N vacancy decorated with 2 H atoms in the interfacial region of Si₃N₄ on the polar faces of GaN, depth 1.4 Å in a-Si₃N₄ from interface 2 with the N face (0001̄) of GaN; DFT-HSE06 (remark: one site in one model; not checked against measurements); binding energy (positive if bound) relative to 2 separate atoms of interstitial H 1.8 Å into the amorphous Si3N4 (Fermi level at the CBM of GaN) -0.06 eV